DFT results

* Xe (space group Im-3m, No. 229): MACE-MPA-0+D3(BJ) (machine-learned potential) E − E_fcc 4.37 meV/atom